First-principles data

- N_O defect in a-In-Zn-O (In/Zn = 1/1), O site, d(O–In) = 2.10, 2.14, 2.17, 2.18 Å in the pristine structure: r²SCAN (remark: a learned potential made the glass; not checked against measurements, and a related check on crystals missed; a single hole may be bound too weakly; one site in one model) effective correlation energy U -0.70 eV
- N on O's site in amorphous In-Ga-Zn oxide (In:Ga:Zn = 3:1:1), at an O site originally bonded to In at 2.09 Å, In at 2.12 Å, In at 2.15 Å: HSE (remark: a learned potential made the glass; not checked against measurements, and a related check on crystals missed; a single hole may be bound too weakly; one site in one model) effective correlation energy U 0.68 eV
- O interstitial in amorphous InGaZnO$_{4}$ (cooling rate 270 K/ps), site with a peroxide configuration at q = 0, one O bonded to two Zn (1.91, 1.98 Å), the other to Ga (1.91 Å) and Zn (2.16 Å): DD-PBE0 (remark: a learned potential made the glass; not checked against measurements, and a related check on crystals missed; a single hole may be bound too weakly; one site in one model) effective correlation energy U -0.81 eV
- N vacancy near the interface of Si$_{3}$N$_{4}$ deposited on the polar faces of GaN, GaN side of interface 2, the N-face (000$\bar{1}$) of GaN facing Si$_{3}$N$_{4}$, 6.0 Å in, 4 Ga neighbours: TASK (remark: one site in one model; the same calculation in HSE06 missed its lab check) spacing of the (q/q−1) and (q+1/q) charge transition levels, U_eff = ε(q/q−1) − ε(q+1/q), at q = +2 -0.11 eV, spacing of the (q/q−1) and (q+1/q) charge transition levels, U_eff = ε(q/q−1) − ε(q+1/q), at q = +1 2.91 eV, spacing of the (q/q−1) and (q+1/q) charge transition levels, U_eff = ε(q/q−1) − ε(q+1/q), at q = 0 0.08 eV